reduced-density amorphous InGaZnO<sub>4</sub> (ρ = 5.24 g cm⁻³), O atom (bonded to 1 In and 2 Ga; 3.06 Å from the defect) at an O vacancy holding one H (charge +1; as H on metal; the missing O was bonded to 2 Ga and 1 Zn; nearest metals Ga at 1.8 Å, Ga at 2.1 Å, Zn at 2.7 Å, In at 3.6 Å and In at 3.9 Å) by DFT-r2SCAN (remark: such values missed their lab check; a learned potential made the glass) => ¹⁷O quadrupolar coupling constant C_Q -4.25 MHz, electric-field-gradient (EFG) asymmetry η 0.69